Simulation summary

[PET-OMat-S (machine-learned potential)] rhombohedral ScTaPd2Ge2 (R3m) (remark: without LO-TO splitting): highest zone-center phonon = 239 cm-1
[revPBE] monoclinic HfZrO4 (P2_1), (100)-plane biaxial strain: -1.6% (remark: doubtful): electron effective mass = 1.67 m_e